{"compound": "0.781 at.% Tl-substituted Ge (Fd-3m, impurity density 3.4×10²⁰ cm⁻³)", "system": "neutral dopants on a regular lattice, r2SCAN cell of the dopant-free crystal, SOC off, L valley used for the CBM", "method": "TASK on r2SCAN geometries", "remark": "not checked against measurements", "εv − εF [eV]": 0.224, "Fermi level position below the conduction band minimum [eV]": 0.919}